Within r2SCAN, for the best-conducting or the mean polarisation, CaLu3CO3 [R3m] is found to have a photon energy at which the interband ε_2 reaches 1 for the best-conducting or the mean polarization of 0.41 eV.